First-principles data

- AsOFCl2 (P2_1/c): rev-vdW-DF2 (remark: doubtful) m_h* (harmonic average over directions) 5.928 mₑ
- tantalum cobalt phosphide (TaCoP) (Pnma): PBEsol electronic density of states near the Fermi level (within about 0.4 eV) 0.669 states/eV per atom
- LiCd2InSe4 (I-42m), +3% biaxial strain in the (001) plane, other dimensions held: HSE06 mean nearest-neighbor separation 2.649 Å, shortest bond length from Li to its first coordination sphere 2.668 Å, longest center-to-vertex distance in the Li coordination polyhedron 2.668 Å
- thortveitite-type Sc2Ge2O7, at 12 GPa: r²SCAN50 strong-absorption edge at α = 10 × 10⁴ cm⁻¹ 10.41 eV, 589 nm reflectivity 6.285 %, refractive index at 589 nm 1.669, imaginary part of the refractive index at 589 nm 0.000, refractive index at 193 nm 1.775, imaginary part of the refractive index at 193 nm 0.000 [experiment: Sc2Ge2O7 (C2/m) at ambient pressure: refractive index = 1.847]
- LaSc3As4Se4 (Pm): MACE-MPA-0 (machine-learned potential) bulk modulus B 67 GPa
- manganese tantalum niobium oxide (Mn2TaNbO8) (P2): PBEsol density ρ 6.609 g/cc, mean nearest-neighbor separation 1.907 Å, a-axis lattice constant 4.591 Å, b-axis lattice constant 5.492 Å, lattice parameter c 5.108 Å, conventional unit cell angle β 93.40 deg
- Ir-Rh-In compound IrRh6In (P4/mmm), +3% uniaxial strain along [001], other dimensions held: PBEsol+DMFT largest long-lived d-shell local moment in the paramagnetic state 0.129 Bohr magnetons, maximum equal-time d-shell moment 1.320 Bohr magnetons, quasiparticle mass enhancement 1.183
- TeSbCl (P3m1): HSE06+D3 volume per atom 31.6 Å³/atom